Computed values

We ran DFT-r2SCAN on Tl₄C₂Te₅Se in C2 and found that its hole mass (harmonic mean over directions) is 0.644 m_e.
When yttrium(III) selenide (Y₂Se₃) in P3̄m1 (+0.75% shear strain between [1-100] and [0001]) is calculated with DFT (LDA), the hole mass (harmonic mean over directions) is 0.256 m_e and the median energy of the optical transitions is 4.210 eV.
When Cs4MgCdPb2 in C2/m is calculated with DFT-PBEsol (remark: doubtful: the gap is so narrow that the bands may be inverted), the hole mass (harmonic mean over directions) is 0.722 m_e.
We ran PBEsol+D3(BJ) on CH3BCl5NSi in P21/m and found that its hole mass (harmonic mean over directions) is 3.035 m_e.
We ran DFT-r2SCAN on NaLiPb₂S₃ in Cm and found that its hole mass (harmonic mean over directions) is 1.373 m_e, its shear modulus (Hill average) is 15.32 GPa, its Young's modulus (Hill average) is 37.88 GPa, its Poisson's ratio (Hill average) is 0.236 and its longitudinal speed of sound in a polycrystal is 3.005 km/s.
When C6H6IP in P21/m (at 2 GPa) is calculated with HLE16, the hole mass (harmonic mean over directions) is 2.636 m_e.
When YHCl₂ in P6₃/mmc is calculated with DFT (LDA), the hole mass (harmonic mean over directions) is 1.639 m_e.
When InNbP₂O₈ in C2/m is calculated with DFT-r2SCAN (remark: doubtful: two programs disagree under PBEsol), the hole mass (harmonic mean over directions) is 3.334 m_e.
When WMoSSe₃ in P2₁/m (at 0.5 GPa) is calculated with rev-vdW-DF2, the hole mass (harmonic mean over directions) is 0.915 m_e.
When orthorhombic tridymite (silica) in C222₁ is calculated with DFT-HSE06 (remark: doubtful), the hole mass (harmonic mean over directions) is 2.307 m_e.
We ran rVV10 on CH₇Ga₃O in P1̄ (-3.6% biaxial strain in the (010) plane, other dimensions held) (remark: doubtful) and found that its hole mass (harmonic mean over directions) is 0.906 m_e.
We ran HSE06+D3(BJ) on C₆H₇NO₃ in P2₁/m (at 1.5 GPa) (remark: doubtful) and found that its hole mass (harmonic mean over directions) is 2.062 m_e.